First-principles data

hexagonal CoSb<sub>6</sub>Te<sub>2</sub> (P-62m, No. 189), at p = 3 GPa by DFT-PBE => density of states at the Fermi level 0.634 states/eV per atom
tetragonal VW<sub>4</sub>Si<sub>10</sub> (I4/mmm, No. 139) by DFT-PBE => lattice constant a 3.212 Å, lattice constant c 39.30 Å, density 8.742 g/cm³, mean distance to the nearest neighbour 2.586 Å, shortest distance from Si to its first shell of neighbours 2.487 Å, longest distance from Si to its first shell of neighbours 2.670 Å
monoclinic WMo<sub>2</sub> (C2/m, No. 12), biaxial ε<sub>∥</sub> = +1%, (001) plane by DFT-PBEsol => lattice constant a 9.505 Å, lattice constant b 4.484 Å, lattice constant c 5.419 Å, density 13.32 g/cm³, mean distance to the nearest neighbour 2.708 Å, shortest distance from W to its first shell of neighbours 2.708 Å
orthorhombic GaAlNP (Pmm2, No. 25) by DFT-PBE => elastic Debye temperature 551.2 K
Hf3Co4Ni2Si6 (F222), +1% biaxial strain in the (001) plane by SevenNet-0 (machine-learned potential) => volume 14 Å³ per atom
trigonal Al<sub>2</sub>Re (P-3m1, No. 164) by SevenNet-l3i5 (machine-learned potential) => volume 14 Å³ per atom
gallium(III) phosphide by rSCAN => computed band gap 1.9 eV [experiment: band gap 2.26 eV (zinc blende, indirect)]
In2AlGaP3As (Pmm2) by DFT-r2SCAN => static permittivity 12